DFT results

Compound & System & Method & Remark & Fermi-contact hyperfine coupling a for silicon-29 [MHz] & A$_{dip}$(²⁹Si) (A∥ = A$_{iso}$ + 2A_dip) [MHz] \\
\hline
elemental silicon (Si) & interstitial manganese next to substitutional gold, charge -1, spin 5/2, about C3v symmetry, nucleus: Si with 4 Si at 2.36 to 2.44 Å and 1 Mn at 2.73 Å, 2.73 Å from the atom with the most spin, mean of 3 alike & r2SCAN on HSE06 geometries & sensitive to the k-mesh; the isotropic part lacks core polarization & -2.05 & -1.26 \\